Computed values

Calculations on CaY2Ni4In2 in C2/m with r2SCAN yield an interband part of Im ε(ω) at a photon energy of 3 eV of 10 and an interband part of Im ε(ω) at a photon energy of 5 eV of 4.9.
Calculations on Sc4AlN2S in P-6m2, #187 with r2SCAN yield an interband part of Im ε(ω) at a photon energy of 3 eV of 6.2 and an interband part of Im ε(ω) at a photon energy of 5 eV of 7.7.
With r2SCAN, we obtain for Ti3W in Fm-3m an interband part of Im ε(ω) at a photon energy of 3 eV of 16 and an interband part of Im ε(ω) at a photon energy of 5 eV of 12.
Calculations on Zr4Ni3As8 in P-4m2, #115 with r2SCAN yield an interband part of Im ε(ω) at a photon energy of 3 eV of 15 and an interband part of Im ε(ω) at a photon energy of 5 eV of 9.6.
Calculations on TbRuGa3 in Pm-3m, #221 with r2SCAN yield an interband part of Im ε(ω) at a photon energy of 0.5 eV of 43, an interband part of Im ε(ω) at a photon energy of 0.75 eV of 25, an interband part of Im ε(ω) at a photon energy of 1 eV of 17, an interband part of Im ε(ω) at a photon energy of 1.25 eV of 18, an interband part of Im ε(ω) at a photon energy of 1.5 eV of 25 and an interband part of Im ε(ω) at a photon energy of 2 eV of 22.
Calculations on Rh2Ir3Pt2 in Cmmm, #65 with r2SCAN yield an interband part of Im ε(ω) at a photon energy of 0.5 eV of 233, an interband part of Im ε(ω) at a photon energy of 0.75 eV of 134, an interband part of Im ε(ω) at a photon energy of 1 eV of 92, an interband part of Im ε(ω) at a photon energy of 1.25 eV of 72, an interband part of Im ε(ω) at a photon energy of 1.5 eV of 54 and an interband part of Im ε(ω) at a photon energy of 2 eV of 34.
With r2SCAN, we obtain for Ta2ZnGa2Al3 in P-4m2, #115 an interband part of Im ε(ω) at a photon energy of 3 eV of 24 and an interband part of Im ε(ω) at a photon energy of 5 eV of 18.
Calculations on Pd5SbAs in P4/mmm, #123 with r2SCAN yield an interband part of Im ε(ω) at a photon energy of 3 eV of 12 and an interband part of Im ε(ω) at a photon energy of 5 eV of 6.3.
Calculations on YZn5Ga2 in Immm, #71 with r2SCAN yield an interband part of Im ε(ω) at a photon energy of 3 eV of 23 and an interband part of Im ε(ω) at a photon energy of 5 eV of 6.4.
Calculations on La2MgNi2 in P4/mbm, #127 with r2SCAN yield an interband part of Im ε(ω) at a photon energy of 3 eV of 9.5 and an interband part of Im ε(ω) at a photon energy of 5 eV of 4.8.
Calculations on Pd2RhS4 in Imma, #74 with r2SCAN yield an interband part of Im ε(ω) at a photon energy of 0.5 eV of 22, an interband part of Im ε(ω) at a photon energy of 0.75 eV of 20, an interband part of Im ε(ω) at a photon energy of 1 eV of 22, an interband part of Im ε(ω) at a photon energy of 1.25 eV of 25, an interband part of Im ε(ω) at a photon energy of 1.5 eV of 20 and an interband part of Im ε(ω) at a photon energy of 2 eV of 16.
With r2SCAN, we obtain for ZrTiRu in P4/nmm an interband part of Im ε(ω) at a photon energy of 3 eV of 21 and an interband part of Im ε(ω) at a photon energy of 5 eV of 12.
Calculations on Pt8Cu2Sb in C2/m, #12 with r2SCAN yield an interband part of Im ε(ω) at a photon energy of 0.5 eV of 120, an interband part of Im ε(ω) at a photon energy of 0.75 eV of 87, an interband part of Im ε(ω) at a photon energy of 1 eV of 63, an interband part of Im ε(ω) at a photon energy of 1.25 eV of 47, an interband part of Im ε(ω) at a photon energy of 1.5 eV of 38 and an interband part of Im ε(ω) at a photon energy of 2 eV of 25.
With r2SCAN, we obtain for Hf6CoAs2 in P-62m, #189 an interband part of Im ε(ω) at a photon energy of 3 eV of 16 and an interband part of Im ε(ω) at a photon energy of 5 eV of 11.
Calculations on Sc4HfIn5 in P4/mmm with r2SCAN yield an interband part of Im ε(ω) at a photon energy of 0.5 eV of 43, an interband part of Im ε(ω) at a photon energy of 0.75 eV of 29, an interband part of Im ε(ω) at a photon energy of 1 eV of 24, an interband part of Im ε(ω) at a photon energy of 1.25 eV of 17, an interband part of Im ε(ω) at a photon energy of 1.5 eV of 14 and an interband part of Im ε(ω) at a photon energy of 2 eV of 17.
With r2SCAN, we obtain for Ca2NiIr3As4 in P-4m2 an interband part of Im ε(ω) at a photon energy of 3 eV of 7.8 and an interband part of Im ε(ω) at a photon energy of 5 eV of 6.8.
With r²SCAN+rVV10, we obtain for EuSn2P2 in R-3m an interband part of Im ε(ω) at a photon energy of 0.5 eV of 11, an interband part of Im ε(ω) at a photon energy of 0.75 eV of 16, an interband part of Im ε(ω) at a photon energy of 1 eV of 13, an interband part of Im ε(ω) at a photon energy of 1.25 eV of 15, an interband part of Im ε(ω) at a photon energy of 1.5 eV of 17 and an interband part of Im ε(ω) at a photon energy of 2 eV of 14.
With r2SCAN, we obtain for Ti3Ru4Ge in Pmmm, #47 an interband part of Im ε(ω) at a photon energy of 3 eV of 31 and an interband part of Im ε(ω) at a photon energy of 5 eV of 14.
Calculations on Ru2SnP in Pmmn, #59 with r2SCAN yield an interband part of Im ε(ω) at a photon energy of 3 eV of 13 and an interband part of Im ε(ω) at a photon energy of 5 eV of 14.
Calculations on Hf2MnAl in P4/mmm, #123 with r2SCAN yield an interband part of Im ε(ω) at a photon energy of 0.5 eV of 25, an interband part of Im ε(ω) at a photon energy of 0.75 eV of 18, an interband part of Im ε(ω) at a photon energy of 1 eV of 16, an interband part of Im ε(ω) at a photon energy of 1.25 eV of 19, an interband part of Im ε(ω) at a photon energy of 1.5 eV of 21 and an interband part of Im ε(ω) at a photon energy of 2 eV of 28.
Calculations on Ba3RhPt6B2 in R-3m with r2SCAN yield an interband part of Im ε(ω) at a photon energy of 0.5 eV of 38, an interband part of Im ε(ω) at a photon energy of 0.75 eV of 40, an interband part of Im ε(ω) at a photon energy of 1 eV of 55, an interband part of Im ε(ω) at a photon energy of 1.25 eV of 31, an interband part of Im ε(ω) at a photon energy of 1.5 eV of 22 and an interband part of Im ε(ω) at a photon energy of 2 eV of 16.
Calculations on Hf3Al3C in Fd-3m with r2SCAN yield an interband part of Im ε(ω) at a photon energy of 0.5 eV of 85, an interband part of Im ε(ω) at a photon energy of 0.75 eV of 46, an interband part of Im ε(ω) at a photon energy of 1 eV of 33, an interband part of Im ε(ω) at a photon energy of 1.25 eV of 29, an interband part of Im ε(ω) at a photon energy of 1.5 eV of 21 and an interband part of Im ε(ω) at a photon energy of 2 eV of 15.
Calculations on AgMgSnSe4 in Imma, #74 with r²SCAN+rVV10 yield an interband part of Im ε(ω) at a photon energy of 0.5 eV of 18, an interband part of Im ε(ω) at a photon energy of 0.75 eV of 13, an interband part of Im ε(ω) at a photon energy of 1 eV of 9.6, an interband part of Im ε(ω) at a photon energy of 1.25 eV of 7.5, an interband part of Im ε(ω) at a photon energy of 1.5 eV of 6.0 and an interband part of Im ε(ω) at a photon energy of 2 eV of 3.3.
With r2SCAN, we obtain for Y2Hf2N3 in C2/m, #12 an interband part of Im ε(ω) at a photon energy of 0.5 eV of 42, an interband part of Im ε(ω) at a photon energy of 0.75 eV of 33, an interband part of Im ε(ω) at a photon energy of 1 eV of 24, an interband part of Im ε(ω) at a photon energy of 1.25 eV of 20, an interband part of Im ε(ω) at a photon energy of 1.5 eV of 19 and an interband part of Im ε(ω) at a photon energy of 2 eV of 9.2.